Simulation summary

TMS-functionalized α-cristobalite SiO2(101) with 2.4 O-TMS and 2.4 OH per nm², N atom (in a molecule with no bond to the surface; bonded to 2 C and Mo; one of 2 alike) of intact adsorbed Mo(NtBu)2(NMe2)2, coverage = 0.61/nm2 | r²SCAN ΔSCF on r²SCAN+rVV10 geometries (remark: not checked against measurements; one of several forms of this termination) | N 1s CLS vs. N bonded to 2 C and Mo in gaseous Mo(N-t-Bu)2(NMe2)2 -0.80 eV | initial-state part of the N 1s shift (relative to N bonded to 2 C and Mo in gaseous Mo(NtBu)2(NMe2)2) -0.08 eV | final-state (screening) part of the N 1s shift (relative to N bonded to 2 C and Mo in gaseous Mo(NtBu)2(NMe2)2) -0.72 eV
Ru(0001) slab with H adatoms in threefold fcc sites at full monolayer coverage, N atom (bonded to 2 C and Al) of intact adsorbed Al(NMe2)3, coverage = 0.99/nm2 | RPBE ΔSCF on r²SCAN+rVV10 geometries (remark: not checked against measurements; a bond of the surface opens; the hole is probably overscreened in this small cell) | core-level N 1s binding-energy shift (relative to N bonded to 2 C and Al in gaseous Al(NMe2)3, after adding the adsorbate-free surface's work function) -1.20 eV
hydroxylated monoclinic ZrO2(-111), with 4.5 bridging OH per nm², N atom (bonded to 2 C and Ti, and to Zr of the surface; N-C 1.47 Å, N-Ti 2.05 Å, N-surface Zr 2.38 Å) of intact adsorbed Ti(NMe2)4, coverage 0.75 per nm² | PBEsol ΔSCF on r²SCAN+rVV10 geometries (remark: not checked against measurements; a bond of the surface opens) | N 1s binding energy shift relative to N bonded to 2 C and Ti in gas-phase TDMAT -0.30 eV
(2×1)-reconstructed Si(100) surface with each dimer atom capped by one Cl, N atom (in C4H11N; bonded to 2 H and C, and to Si of the surface; donating 2 H bonds to Cl) of reacted tBuNH2 (bonded to the surface, from which Cl came loose), coverage = 0.85/nm2 | HSE06 ΔSCF on r²SCAN+rVV10 geometries (remark: not checked against measurements; other products may be lower) | core-level N 1s binding-energy shift (relative to N bonded to 2 H and C in gaseous tBuNH2) 1.54 eV
Si(001) with an overlayer of Si3N4, N atom (bonded to 3 Si at 1.71 to 1.79 Å; 4.9 Å from the defect's centre; 0.2 Å into the amorphous Si3N4 from the interface) at interstitial H (charge -1; 0.8 Å into the Si from the interface) in a stack | HSE06 ΔSCF (remark: atoms' shifts narrowly missed their lab check; one small model of the interface) | N 1s BE shift (reference: mean peak position inside the amorphous Si3N4, defect absent) -0.72 eV
β-Si3N4 (0001) surface without adsorbates, N atom (in C6H18N3Si; bonded to 2 C and Si, and to Si of the surface; N-C 1.49 Å, N-Si 2.09 Å, N-surface Si 1.80 Å) of reacted SiH(NMe2)3 (split into C6H18N3Si (on N and Si) and H (on N)), coverage = 0.67/nm2 | HSE06 ΔSCF on r²SCAN+rVV10 geometries (remark: not checked against measurements; the surface is metastable, as it has a lower form; other products may be lower) | N 1s binding energy shift with respect to N bound to 2 C and one Si in gaseous tris(dimethylamino)silane 1.22 eV
wurtzite GaN, substitutional Tc on the Ga site, charge 0, atom: N with 3 Ga at 1.94 to 1.95 Å and 1 Tc at 2.00 Å, 2.0 Å from the defect | r²SCAN ΔSCF (remark: such values missed their lab check) | N 1s core-level binding energy shift from the defect-free crystal -0.05 eV | initial-state term of ΔE_B(N 1s) (defective minus perfect crystal) 0.15 eV | screening contribution to the N 1s binding-energy shift with respect to the pristine crystal -0.20 eV
Si3N4/Al0.25Ga0.75N (polar faces), N atom (bonded to 1 Si at 1.78 Å, 1 Al at 1.92 Å and 2 Ga at 1.99 to 2.07 Å; 0.0 Å from the defect's centre; 0.6 Å into the Al0.25Ga0.75N from the interface at the N face (000-1) of Al0.25Ga0.75N) at an N dangling bond (backed by two Ga and one Al) (charge +1; 0.6 Å into the Al0.25Ga0.75N from the interface at the N face (000-1) of Al0.25Ga0.75N) in a stack | PBEsol ΔSCF on HSE06 geometries (remark: atoms' shifts narrowly missed their lab check; one small model of the interface; the defect has rebonded away from its first site) | N 1s core-level shift (CLS) from the mean binding energy inside the Al0.25Ga0.75N in the absence of the defect 0.96 eV | N 1s binding energy shift due to initial-state effects, relative to the line averaged over the Al0.25Ga0.75N interior before the defect is introduced 0.84 eV | screening part of ΔBE(N 1s) vs. avg. BE inside defect-free Al0.25Ga0.75N 0.12 eV
Si3N4 on the polar faces of GaN, N atom (bonded to 3 Ga at 1.84 to 1.85 Å; 0.0 Å from the defect's centre; 0.9 Å into the GaN from the interface at the N face (000-1) of GaN) at an N dangling bond (backed by three Ga) (charge -1; 0.9 Å into the GaN from the interface at the N face (000-1) of GaN) in a stack | PBEsol ΔSCF on HSE06 geometries (remark: atoms' shifts narrowly missed their lab check; one small model of the interface) | N 1s binding energy shift with respect to the same atom without the defect -2.24 eV | initial-state part of the defect-induced N 1s BE shift (same atom, with vs. without the defect) -1.82 eV | final-state term of ΔE_B(N 1s) relative to the same atom in the defect-free model -0.42 eV
hydroxylated m-HfO2(-111) with 2.3 terminal OH, 2.3 bridging OH and 2.3 H2O per nm², N atom (in C8H26N4Zr; bonded to 2 C and Zr; one of 2 alike) of reacted Zr(NMe2)4 (turned into C8H26N4Zr (with H2 from the slab, on O)), coverage = 0.76/nm2 | HSE06 ΔSCF on r²SCAN+rVV10 geometries (remark: not checked against measurements; other products may be lower) | ΔBE(N 1s) relative to N bound to 2 C and Zr in Zr(NMe2)4(g) 0.66 eV
clean (10-10)-oriented AlN surface, N atom (in C9H17HfN2; bonded to 2 C and Hf, and to Al of the surface; one of 2 alike) of reacted HfCp(NMe2)3 (split into C9H17HfN2 (on Al and N) and C2H6N (on Al)), coverage = 0.59/nm2 | HSE06 ΔSCF on r²SCAN+rVV10 geometries (remark: not checked against measurements; other products may be lower) | core-level shift of N 1s, referenced to N bonded to 2 C and Hf in isolated HfCp(NMe2)3, mean of 3 such atoms 0.90 eV
Ge(100)-(2×1) with one OH and one H coadsorbed on each dimer in a non-alternating arrangement along the row, N atom (in C8H25HfN4; bonded to 2 C and Hf, and to Ge of the surface) of reacted Hf(NMe2)4 (turned into C8H26HfN4O (with H2O from the slab, on Ge and O)), coverage = 0.78/nm2 | r²SCAN ΔSCF on r²SCAN+rVV10 geometries (remark: not checked against measurements; other products may be lower) | N 1s binding energy shift relative to N bonded to 2 C and one Hf in gas-phase TDMAH 0.32 eV | initial-state term of ΔE_B(N 1s), referenced to N coordinated to 2 C and Hf in the free Hf(NMe₂)₄ molecule 2.22 eV | part of the N 1s core-level shift arising from screening of the core hole, referenced to N bonded to 2 C and Hf in tetrakis(dimethylamino)hafnium vapor -1.90 eV